First-principles data

At the binary-encounter-Bethe (BEB) theory on G0W0 levels//ωB97X-D3(BJ) level, gaseous AlH(OH) (name: hydrido(hydroxo)aluminium) (remark: not checked against measurements) shows an energy of the electron-impact ionisation cross-section maximum of 66 eV.
According to binary-encounter-Bethe (BEB) theory on G0W0 levels//ωB97X-D3(BJ), gaseous C2H5Cl (name: chloroethane) (remark: not checked against measurements) has an energy of the electron-impact ionisation cross-section maximum of 72 eV.
According to binary-encounter-Bethe (BEB) theory on G0W0 levels//ωB97X-D3(BJ), gaseous SeHCl (name: chlorohydridoselenium) (remark: not checked against measurements) has an energy of the electron-impact ionisation cross-section maximum of 62 eV.
At the binary-encounter-Bethe (BEB) theory on G0W0 levels//ωB97X-D3(BJ) level, gaseous InCl(NMe3) (name: chloro(trimethylamine)indium) (remark: not checked against measurements) shows an energy of the electron-impact ionisation cross-section maximum of 71 eV.